Simulation summary

| Crystal | Space group | System | Method | Remark | Result |
|---|---|---|---|---|---|
| coherent epitaxial Nb layer on a one-monolayer-thick MoS₂ sheet | - | - | GGA-PBEsol | the same calculation in r2SCAN+rVV10 missed its lab check on wetting; the program warned about an electronic state | adsorption energy per atom of the first monolayer, free-atom reference (positive = exothermic) 6.20 eV |
| 2×1-reconstructed Si₀.₅Ge₀.₅(100) surface, one H on each dimer atom, after it has adsorbed 3.3 HCl per nm² | - | reaction HCl(g) → HCl(surface, split or whole), 1.23 nm² surface cell | rev-vdW-DF2//r2SCAN+rVV10 | r2SCAN+rVV10 missed its lab check on metals; a rebuilt layer, which a real surface needn't reach; one random arrangement of the alloy | coverage-averaged reaction energy, 0 → this coverage -0.76 eV; mean ΔE_rxn from 2.4 nm⁻² up to this coverage -0.63 eV |
| tetragonal tungsten disilicide (WSi₂) | I4/mmm, No. 139 | exchange of a host Si atom with a neighboring Si vacancy, jump distance 2.58 Å, fractional displacement (0, 0, 0.33) | GGA-PBEsol | not checked against measurements | activation barrier for the jump 1.24 eV |
| CsCl-type LaTl | Pm-3m | r2SCAN structure | HSE | - | product of bulk resistivity and electron mean free path, ρ₀λ, for constant mean free path 26.6 ×10⁻¹⁶ Ω m² |
| one Cl atom filling a monovacancy 2.1 Å beneath the Ru(0001) surface | - | - | RPBE on rescaled rev-vdW-DF2 geometries | the same calculation in rev-vdW-DF2 missed its lab check on pure metals | substitution energy of Cl for Ru (Cl referenced to gas-phase HCl minus ½ H₂, Ru to solid Ru) 4.85 eV; segregation energy E_seg with respect to the same type of site at a depth of 4.2 Å (negative if this site is favoured) 0.02 eV |
| amorphous SiO2 with 4.1 OH per nm² | - | reaction [C2H3O2]* + Hf(MeCp)2Me(OMe) → Me* + [C2H3O2]Hf(MeCp)2(OMe) (Hf(MeCp)2Me(OMe) = methoxo(methyl)bis(methylcyclopentadienyl)hafnium) at a full inhibitor layer of acetic acid (bound by AcOH + OH* → C2H3O2* + H2O; 3.4 per nm²), less one molecule per cell,, 1.45 nm² cell | r2SCAN+rVV10 | not checked against measurements; one patch of a glass that a learned potential made; the separated products may be too high; the slab has a lower form | reaction energy to the fully separated products, referenced to the separated reactants -0.70 eV |
| gaseous MgI(NH2) | - | name: amidoiodomagnesium | binary-encounter-Bethe (BEB) theory on Hartree-Fock orbitals with an ωB97M-V threshold | not checked against measurements | maximum total ionisation cross section by electron impact 10.9 Å²; electron kinetic energy at the ionisation cross-section peak (E_peak) 57 eV |
| cubic scandium trialuminide (Al₃Sc) | Pm3̄m, No. 221 | neutral Va(Al), reference state for the removed atom: pure Al | PBEsol on rescaled r2SCAN geometries | not checked against measurements | E_form 1.60 eV |
| Cu at the Mo(110)/TaN(0001) coincidence interface with Ta-terminated WC-type TaN | - | solute coverage 1 atom per 1.05 nm², 15:14 coincidence cell, 0.4° rotation, TaN strained 1.4% and -0.7% | r²SCAN | this method missed its lab check; an idealized interface, with no sites tried inside the TaN; the host has moments that may be an artifact | solute-induced change in the work of separation per solute atom in the Rice-Wang model, solute on the TaN side after fracture (negative = embrittling) -0.81 eV; change in work of separation per unit area, solute on the TaN fracture surface -0.12 J/m2 |
| CH3CHCHC(CH3)O adsorbed on Mo(110) | - | - | r2SCAN+rVV10//rev-vdW-DF2 | the same calculation in rev-vdW-DF2 missed its lab check on binding energies | harmonic free energy of adsorption at 10 Pa and 200 °C -1.99 eV; harmonic free energy of adsorption at 10 Pa and 300 °C -1.67 eV; harmonic free energy of adsorption at 10 Pa and 400 °C -1.36 eV |
| the reaction SiI2* → SiI* + I* on Si-terminated C54-TiSi2(111) precovered with 17.6 Si per nm² | - | 1.36 nm² cell | r2SCAN+rVV10//rev-vdW-DF2 | the same calculation in rev-vdW-DF2 missed its lab check on clean surfaces' barriers; the surface itself rearranges; the layer rearranges into a lower form than its reference; the layer has a lower arrangement that the search missed; the search may have missed a lower arrangement of the layer | activation energy from the adsorbed reactant 0.58 eV; ETS − E(separately adsorbed products) 1.02 eV |
| gas-phase ion-pair dissociation e⁻ + SiClBrI₂ → SiClBrI⁺ + I⁻ + e⁻ | - | - | ωB97M-V//ωB97X-D3(BJ) | not checked against measurements | 0 K thermochemical threshold energy 7.47 eV |
| the gas-phase dissociative electron attachment e⁻ + BCl2(NH3) → BCl(NH3)⁻ (as loosely held pieces) + Cl | - | - | r2SCAN-D4//ωB97X-D3(BJ) | not checked against measurements | 0 K thermochemical threshold energy 4.54 eV |
| Pt2Al3 | P-3m1 | off-center O on Pt's site | RPBE | not checked against measurements | ΔEf relative to the most stable O site (Pt-rich limit set by E_f = 0 for a native defect) 0.00 eV; ΔEf relative to the most stable O site (Al-rich limit set by E_f = 0 for a native defect) 0.00 eV; formation energy above that of the most favorable O site, for chemical potentials at the middle of their allowed range 0.00 eV |
| m-hafnia | - | (Mg(Hf)–Hᵢ) defect complex, charge 0, spin 1/2, about C1 symmetry, nucleus: Hf with 7 O at 2.04 to 2.27 Å, 2.1 Å from the atom with the most spin | HSE | this charge is never the stable one; the isotropic part lacks core polarization | isotropic hyperfine coupling constant of ¹⁷⁷Hf -18.0 MHz; axial hyperfine constant b of hafnium-177 with A∥ = a + 2b -0.66 MHz |
| gas-phase reaction InH2(hmds) → InH + SiMe3(NHSiMe3) | - | hmds: bis(trimethylsilyl)amido | PBE0-D3(BJ) | - | size of the imaginary frequency along the reaction coordinate at the transition state 1293 cm⁻¹; r‡(In···H), breaking 1.744 Å; r‡(In···N), breaking 2.319 Å; dTS(N-H), forming bond 1.647 Å |
| single O atom inserted into amorphous W₄N | - | in one cell, at the highest saddle of the easiest endless path, with nearby atoms W 1.93, W 1.95, W 2.16, W 2.19 Å away, without zero-point energy | r²SCAN | not checked against measurements; for H in metallic glasses such barriers are mostly above the measured ones; a learned potential made the glass | per-atom permeation barrier with respect to gaseous triplet O₂ -0.47 eV; diffusion barrier 1.95 eV |
| zincite (zinc oxide) | - | N(O), lowest formation energy configuration for each q | HSE | not checked against measurements | minimum principal component of the elastic dipole tensor for q = 0 (positive = expansive) -1.3 eV; intermediate principal elastic dipole component, charge 0 (sign convention: positive = expansive) 2.1 eV; P1 in the 0 charge state (elastic dipole principal values ordered P1 ≥ P2 ≥ P3, positive for dilatation of the crystal) 2.4 eV |
| tetragonal (P42/nmc) ZrO2 with Gd on 12.5% of the cation sites and Nb on 12.5% of the cation sites | - | stress-free, one quasi-random Zr24Gd4Nb4O64 cell | HSE06 on r2SCAN+rVV10 geometries | not checked against measurements; 4f levels left out | energy of the highest filled state with respect to the polar Pca2_1 phase's, with the anions as the alignment reference -0.11 eV; ΔEC relative to the polar Pca21 phase (aligned at the anions) 0.13 eV |
| Ni(iPr-amd)2 adsorbed on Ni-terminated δ-Ni2Si(100) (axes b < a < c) | - | iPr-amd: N,N'-diisopropylacetamidinate | r2SCAN+rVV10//rev-vdW-DF2 | the same calculation in rev-vdW-DF2 missed its lab check on binding energies | harmonic free energy of adsorption at 10 Pa and 200 °C -1.87 eV; harmonic free energy of adsorption at 10 Pa and 300 °C -1.50 eV; harmonic free energy of adsorption at 10 Pa and 400 °C -1.14 eV |
| Si vacancy near the interface of pseudomorphic Si₀.₇₅Ge₀.₂₅ on Si(001) | - | depth 2.0 Å in Si (interface 1), site coordinated by 4 Si | HISS | one site in one model; one charge is only metastable; a nearby site is lower; a lower state of another sort isn't counted; the same calculation in HSE06 missed its lab check | (+2/+1) charge transition level above the VBM of Si₀.₇₅Ge₀.₂₅ -0.15 eV |
| gaseous AlBr3(CO)⁺ | - | doublet, cation of: tribromo(carbonyl)aluminium | ωB97X-D3(BJ) | - | zero point energy (ZPE) 0.308 eV; lowest harmonic vibrational wavenumber 51 cm⁻¹; largest harmonic wavenumber 2372 cm⁻¹ |
| sapphire (aluminum oxide) | - | W(Al), defect conc. 1E20/cm³, zero charge, 3 unpaired e⁻, directional avg. | PBEsol (partly with r2SCAN force constants) + T-matrix and Boltzmann transport | the same calculation in r2SCAN missed its lab check; leaves out scattering by the defect's spin or reorientation; may not be converged in the phonon mesh | kL (T = 300 K, boundary scattering length 20 nm) 10.3 W/(m·K); kL (T = 300 K, boundary scattering length 100 nm) 14.9 W/(m·K); kL (T = 300 K, boundary scattering length 1000 nm) 20.1 W/(m·K) |
| (110) facet of ZnF₂ | - | reaction Zn(HCOO)2* → Zn vacancy + Zn(HCOO)2(g) at a top Zn atom (originally bonded to 5 F), 1.65 nm² surface cell | HSE06-D3(BJ)//r2SCAN+rVV10 | not checked against measurements; a state may be metastable | desorption energy of the volatile etch product 3.68 eV |
| interstitial La in phosphosilicate glass, one P to every eight Si | - | total charge +1, EF halfway between the band edges, sample mean over cells with the metal at each cell's lowest-energy site | r²SCAN | not checked against measurements; the glass is a bond-switching model | formation energy with μ_La = E(bulk La) -3.22 eV; solution energy relative to a free La atom -7.15 eV |
| pair of neutral Cs atoms in vacuum | - | lowest-energy state found, zero impact parameter, as a function of c.m. collision energy | scalar-relativistic PBE0 | not checked against measurements | apsis of the collision at 1 eV 2.968 Å; apsis of the collision at 3 eV 2.575 Å; apsis of the collision at 10 eV 2.162 Å; apsis of the collision at 30 eV 1.794 Å; apsis of the collision at 100 eV 1.392 Å; apsis of the collision at 300 eV 1.051 Å |
| diamond cubic silicon | - | (N(Si)–Zn(Si)) defect complex, lowest formation energy configuration for each q | HSE | - | (0/-1) charge transition level above the VBM at -1.5% hydrostatic volume change 0.275 eV; (0/-1) transition level above the valence band maximum under -2% biaxial (001) in-plane strain, for the lowest-energy orientation 0.289 eV; (0/-1) charge transition level above the VBM at -1% strain under uniaxial stress along [110], most favorable defect orientation 0.252 eV; (0/-1) charge transition level above the VBM at +1% strain under uniaxial stress along [110], most favorable defect orientation 0.219 eV |
| amorphous Si3N4 with 4.3 NH2 and 4.3 NH per nm², carrying the product of Mo(C6H6)2 → Mo(C6H6)* + C6H6 | - | reaction Mo(C6H6)* + H2 → MoH(C6H6)* + H* (with that H on an atom that held the fragment, with further changes of bonds), 1.16 nm² supercell | ωB97M-V//r2SCAN+rVV10 | not checked against measurements; a lower path may exist; its edge-sharing tetrahedra may be unusually reactive; one patch of a glass that a learned potential made; the precursor's own reaction is doubtful; the slab has a lower form | transition-state energy relative to the separated reactants 1.60 eV |
| gaseous WCl4(OEt) | - | name: tetrachloro(ethoxo)tungsten | ωB97M-V//ωB97X-D3(BJ) | not checked against measurements | electron affinity E(optimized neutral) − E(optimized anion) 2.96 eV |
| tetragonal (P42/nmc) ZrO2 with Er on 6.25% of the cation sites and compensating vacancies on 1.56% of the O sites | - | clamped to the polar phase's (111) plane at -2% biaxial strain, in its own lowest orientation, one quasi-random Zr30Er2O63 cell | r2SCAN+rVV10 | not checked against measurements | shortest cell edge in the pseudocubic setting 5.076 Å; middle pseudocubic lattice parameter 5.086 Å; long-axis lattice parameter of the pseudocubic cell 5.191 Å |
| solid Al(C9H22N3Si)(Me)2 (C9H22N3Si has SMILES [CH2-][Si](C)(C)C1N(C)CN(C)CN1C) | - | molecular crystal, space group P21/c, Z = 4 in the primitive cell | rev-vdW-DF2 | - | D_calc 1.106 g/cm3; unit cell dimension along the unique axis 19.458 Å |
| a regular Si-Si bond near the interface of SiO2 on Si(001) | - | 0.2 Å into the amorphous SiO2 from interface 2, total charge 0, reaction: Si-Si + NH3 → Si-NH2 + H-Si | HISS | one path at one site in one model; the bonds that change differ from those named; not checked against measurements | energy of the initial state with respect to the neutral site plus free NH₃ -0.08 eV; transition-state energy, ETS, with the bare neutral site and NH₃ in the gas phase as the energy zero 3.24 eV; final-state energy on the reaction path, measured from the unreacted neutral site and isolated NH₃ 2.15 eV |